DFT results

We ran PBEsol on r2SCAN geometries on an O vacancy (3.9 Å into the amorphous Al2O3 from the electrode's outer plane; nearest its centre are Al at 2.2 Å, Al at 2.2 Å and O at 2.3 Å) in a stack of amorphous Al2O3 capacitor with TiN(001) electrodes and 5.2 excess O atoms per nm² (remark: atoms' shifts narrowly missed their lab check; one small model of the interface; the stack has a lower, rebuilt form) and found that its initial-state Al 2p binding-energy shift caused by the defect (one atom 3.4 Å from the defect's centre) is 0.29 eV, its initial-state O 1s binding-energy shift caused by the defect (one atom 3.4 Å from the defect's centre) is 0.15 eV, its initial-state Al 2p binding-energy shift caused by the defect (one atom 3.5 Å from the defect's centre) is 0.23 eV and its initial-state Al 2p binding-energy shift caused by the defect (one atom 3.6 Å from the defect's centre) is 0.49 eV.

When an O vacancy (charge 0; 2.7 Å into the amorphous Al2O3 from the interface at the Ga face (0001) of GaN; nearest its centre are Al at 1.4 Å, Al at 1.8 Å and Al at 1.9 Å) in a stack of Al2O3 on GaN(0001) is calculated with PBEsol on HSE06 geometries (remark: atoms' shifts narrowly missed their lab check; one small model of the interface; the glass has partly ordered), the initial-state Al 2p binding-energy shift caused by the defect (one atom 1.4 Å from the defect's centre) is -0.02 eV, the initial-state Al 2p binding-energy shift caused by the defect (one atom 1.8 Å from the defect's centre) is -0.50 eV, the initial-state Al 2p binding-energy shift caused by the defect (one atom 1.9 Å from the defect's centre) is 0.30 eV, the initial-state O 1s binding-energy shift caused by the defect (one atom 1.9 Å from the defect's centre) is 0.96 eV, the initial-state O 1s binding-energy shift caused by the defect (one atom 2.4 Å from the defect's centre) is 0.18 eV and the initial-state O 1s binding-energy shift caused by the defect (one atom 2.7 Å from the defect's centre) is -0.05 eV.

When interstitial H (charge -1; 0.1 Å into the amorphous HfO2 from the interface; nearest its centre are H at 0.0 Å, Hf at 1.9 Å and Hf at 1.9 Å) in a stack of a-HfO2/a-Al2O3 stack is calculated with PBEsol on HSE06 geometries (remark: atoms' shifts narrowly missed their lab check; one small model of the interface; includes a wider rearrangement of the stack), the initial-state Al 2p binding-energy shift caused by the defect (mean over 2 atoms 3.2 Å from the defect's centre, the higher in value of 2 sorts there) is -0.07 eV, the initial-state O 1s binding-energy shift caused by the defect (one atom 3.3 Å from the defect's centre) is -0.01 eV and the initial-state O 1s binding-energy shift caused by the defect (one atom 3.6 Å from the defect's centre) is -0.12 eV.